{"compound": "Hg5Se2Te3", "space_group": "R3m", "method": "DFT-PBEsol", "VRH shear modulus G [GPa]": 13.78, "Young's modulus (Voigt–Reuss–Hill average) [GPa]": 37.50, "stiffness matrix element C11 [GPa]": 67.85, "stiffness matrix element C12 [GPa]": 35.39, "stiffness matrix element C13 [GPa]": 30.91, "stiffness matrix element C33 [GPa]": 72.83}
{"compound": "Zr-Au-In compound ZrAuIn2", "space_group": "P4/mmm", "method": "MACE-MPA-0 (machine-learned potential)", "VRH shear modulus G [GPa]": 44.31, "Young's modulus (Voigt–Reuss–Hill average) [GPa]": 115.4, "stiffness matrix element C11 [GPa]": 133.8, "stiffness matrix element C12 [GPa]": 70.63, "stiffness matrix element C13 [GPa]": 79.76, "stiffness matrix element C33 [GPa]": 149.9}
{"compound": "H2InIBr4", "space_group": "P1", "method": "MACE-MPA-0+D3(BJ) (machine-learned potential)", "VRH shear modulus G [GPa]": 4.92, "Young's modulus (Voigt–Reuss–Hill average) [GPa]": 12.14, "highest phonon frequency at q = 0 for the cell used in the calculation [cm⁻¹]": 1856, "energy of mixing ΔE_mix (reference states: H2InI5 and H2InBr5, both in space group P1) [meV per atom]": 7.466, "ν_VRH": 0.233}
{"compound": "La4Te3SeS2", "space_group": "Pm", "method": "rVV10", "VRH shear modulus G [GPa]": 11.73, "Young's modulus (Voigt–Reuss–Hill average) [GPa]": 30.86, "highest phonon frequency at q = 0 for the cell used in the calculation [cm⁻¹]": 204.4, "energy of mixing ΔE_mix (reference states: La2Te2S and La2Se2S, both in space group R-3m) [meV per atom]": 2.956, "ν_VRH": 0.315}
{"compound": "HfRh4Zn2Ga", "space_group": "P4/mmm", "method": "PET-MAD-S 1.6 (machine-learned potential)", "VRH shear modulus G [GPa]": 80.16, "Young's modulus (Voigt–Reuss–Hill average) [GPa]": 209.2, "stiffness matrix element C11 [GPa]": 283.1, "stiffness matrix element C12 [GPa]": 98.68, "stiffness matrix element C13 [GPa]": 146.9, "stiffness matrix element C33 [GPa]": 261.7}
{"compound": "Ta-Co-Al compound Ta2CoAl3", "space_group": "R-3m", "method": "MACE-MPA-0 (machine-learned potential)", "VRH shear modulus G [GPa]": 102.9, "Young's modulus (Voigt–Reuss–Hill average) [GPa]": 259.2, "stiffness matrix element C11 [GPa]": 310.1, "stiffness matrix element C12 [GPa]": 110.8, "stiffness matrix element C13 [GPa]": 109.9, "stiffness matrix element C33 [GPa]": 334.4}
{"compound": "ScSbCo2O6", "space_group": "R3", "method": "PET-OMat-S (machine-learned potential)", "remark": "not the ground state", "VRH shear modulus G [GPa]": 75.19, "Young's modulus (Voigt–Reuss–Hill average) [GPa]": 196.0, "stiffness matrix element C11 [GPa]": 279.8, "stiffness matrix element C12 [GPa]": 132.3, "stiffness matrix element C13 [GPa]": 110.0, "stiffness matrix element C33 [GPa]": 239.8}
{"compound": "Ba2AlBiO6 (barium aluminum bismuth oxide)", "space_group": "Fm-3m", "method": "DFT-PBEsol", "VRH shear modulus G [GPa]": 90.92, "Young's modulus (Voigt–Reuss–Hill average) [GPa]": 224.6, "ν_VRH": 0.235, "longitudinal sound velocity v_l (polycrystalline) [km/s]": 5.892, "transverse elastic wave velocity in the polycrystal [km/s]": 3.466, "elastic Debye temperature θ_D [K]": 482.6}
{"compound": "Al6N2PAs3", "space_group": "P3m1", "method": "DFT-PBEsol", "VRH shear modulus G [GPa]": 33.56, "Young's modulus (Voigt–Reuss–Hill average) [GPa]": 89.61, "stiffness matrix element C11 [GPa]": 124.3, "stiffness matrix element C12 [GPa]": 75.85, "stiffness matrix element C13 [GPa]": 55.27, "stiffness matrix element C33 [GPa]": 202.5}
{"compound": "KAgPbF6", "space_group": "P312", "method": "SevenNet-0 (machine-learned potential)", "VRH shear modulus G [GPa]": 7.72, "Young's modulus (Voigt–Reuss–Hill average) [GPa]": 21.01, "stiffness matrix element C11 [GPa]": 41.57, "stiffness matrix element C12 [GPa]": 28.72, "stiffness matrix element C13 [GPa]": 17.82, "stiffness matrix element C33 [GPa]": 27.30}
{"compound": "K4CdP2 (potassium cadmium phosphide)", "space_group": "R-3m", "method": "PET-OMAD-S (machine-learned potential)", "VRH shear modulus G [GPa]": 7.82, "Young's modulus (Voigt–Reuss–Hill average) [GPa]": 20.24, "stiffness matrix element C11 [GPa]": 29.06, "stiffness matrix element C12 [GPa]": 9.83, "stiffness matrix element C13 [GPa]": 7.82, "stiffness matrix element C33 [GPa]": 39.38}
{"compound": "Cd6S4SeTe", "space_group": "P3m1", "method": "PET-OMat-S (machine-learned potential)", "VRH shear modulus G [GPa]": 15.93, "Young's modulus (Voigt–Reuss–Hill average) [GPa]": 42.97, "stiffness matrix element C11 [GPa]": 69.55, "stiffness matrix element C12 [GPa]": 38.83, "stiffness matrix element C13 [GPa]": 32.52, "stiffness matrix element C33 [GPa]": 80.69}
{"compound": "Na2SnZrSe2S2", "space_group": "P2/m", "method": "DFT-PBEsol", "VRH shear modulus G [GPa]": 27.20, "Young's modulus (Voigt–Reuss–Hill average) [GPa]": 66.92, "highest phonon frequency at q = 0 for the cell used in the calculation [cm⁻¹]": 266.3, "energy of mixing ΔE_mix (reference states: Na2SnZrSe4 and Na2SnZrS4, both in space group P2/m) [meV per atom]": 13.27, "ν_VRH": 0.230, "longitudinal sound velocity v_l (polycrystalline) [km/s]": 4.231}
{"compound": "BaPb2Te3 (barium lead telluride)", "space_group": "P-3m1", "method": "PET-OMAD-S (machine-learned potential)", "VRH shear modulus G [GPa]": 19.51, "Young's modulus (Voigt–Reuss–Hill average) [GPa]": 49.76, "stiffness matrix element C11 [GPa]": 61.39, "stiffness matrix element C12 [GPa]": 19.08, "stiffness matrix element C13 [GPa]": 29.98, "stiffness matrix element C33 [GPa]": 51.54}
{"compound": "TiPt2Ga", "space_group": "P63/mmc", "method": "PET-MAD-S 1.6 (machine-learned potential)", "VRH shear modulus G [GPa]": 51.43, "Young's modulus (Voigt–Reuss–Hill average) [GPa]": 140.8, "stiffness matrix element C11 [GPa]": 291.9, "stiffness matrix element C12 [GPa]": 138.3, "stiffness matrix element C13 [GPa]": 119.7, "stiffness matrix element C33 [GPa]": 275.5}
{"compound": "TiSi3C4", "space_group": "Amm2", "method": "PET-OMAD-S (machine-learned potential)", "VRH shear modulus G [GPa]": 105.6, "Young's modulus (Voigt–Reuss–Hill average) [GPa]": 268.1, "ν_VRH": 0.270, "longitudinal sound velocity v_l (polycrystalline) [km/s]": 9.937, "transverse elastic wave velocity in the polycrystal [km/s]": 5.580, "elastic Debye temperature θ_D [K]": 830.5}
{"compound": "Zr2PtSi2", "space_group": "P4/mbm", "method": "PET-OMat-S (machine-learned potential)", "VRH shear modulus G [GPa]": 79.80, "Young's modulus (Voigt–Reuss–Hill average) [GPa]": 204.8, "stiffness matrix element C11 [GPa]": 244.7, "stiffness matrix element C12 [GPa]": 94.20, "stiffness matrix element C13 [GPa]": 131.3, "stiffness matrix element C33 [GPa]": 213.0}
{"compound": "Ga2GeTe", "space_group": "I-42d", "method": "PET-OMat-S (machine-learned potential)", "VRH shear modulus G [GPa]": 26.13, "Young's modulus (Voigt–Reuss–Hill average) [GPa]": 64.60, "stiffness matrix element C11 [GPa]": 65.02, "stiffness matrix element C12 [GPa]": 29.60, "stiffness matrix element C13 [GPa]": 28.15, "stiffness matrix element C33 [GPa]": 65.40}
{"compound": "NaRhS2 (sodium rhodium sulfide)", "space_group": "P-3m1", "method": "PET-MAD-S 1.6 (machine-learned potential)", "VRH shear modulus G [GPa]": 40.23, "Young's modulus (Voigt–Reuss–Hill average) [GPa]": 101.8, "stiffness matrix element C11 [GPa]": 145.3, "stiffness matrix element C12 [GPa]": 50.51, "stiffness matrix element C13 [GPa]": 39.21, "stiffness matrix element C33 [GPa]": 109.6}
{"compound": "Sc2GaAlN4 (scandium gallium aluminum nitride)", "space_group": "P3m1", "method": "SevenNet-l3i5 (machine-learned potential)", "VRH shear modulus G [GPa]": 59.12, "Young's modulus (Voigt–Reuss–Hill average) [GPa]": 157.8, "stiffness matrix element C11 [GPa]": 261.7, "stiffness matrix element C12 [GPa]": 117.8, "stiffness matrix element C13 [GPa]": 115.7, "stiffness matrix element C33 [GPa]": 219.4}
{"compound": "La2YAlO6", "space_group": "R-3", "method": "DFT (r2SCAN)", "VRH shear modulus G [GPa]": 57.84, "Young's modulus (Voigt–Reuss–Hill average) [GPa]": 154.9, "stiffness matrix element C11 [GPa]": 278.6, "stiffness matrix element C12 [GPa]": 122.8, "stiffness matrix element C13 [GPa]": 96.61}
{"compound": "Ru-Ga compound Ru5Ga", "space_group": "Cmmm", "method": "MACE-MPA-0 (machine-learned potential)", "VRH shear modulus G [GPa]": 104.5, "Young's modulus (Voigt–Reuss–Hill average) [GPa]": 273.9, "ν_VRH": 0.310, "longitudinal sound velocity v_l (polycrystalline) [km/s]": 5.814, "transverse elastic wave velocity in the polycrystal [km/s]": 3.050, "elastic Debye temperature θ_D [K]": 419.8}
{"compound": "Pt-Au-Zn compound Pt2AuZn", "space_group": "Pmm2", "method": "SevenNet-0 (machine-learned potential)", "VRH shear modulus G [GPa]": 17.93, "Young's modulus (Voigt–Reuss–Hill average) [GPa]": 51.95, "ν_VRH": 0.449, "longitudinal sound velocity v_l (polycrystalline) [km/s]": 3.356, "transverse elastic wave velocity in the polycrystal [km/s]": 1.021, "elastic Debye temperature θ_D [K]": 138.2}
{"compound": "Ca2P2O7", "space_group": "C2/m", "method": "MACE-MPA-0+D3(BJ) (machine-learned potential)", "VRH shear modulus G [GPa]": 44.14, "Young's modulus (Voigt–Reuss–Hill average) [GPa]": 114.3, "ν_VRH": 0.295, "longitudinal sound velocity v_l (polycrystalline) [km/s]": 7.211, "transverse elastic wave velocity in the polycrystal [km/s]": 3.890, "elastic Debye temperature θ_D [K]": 547.7}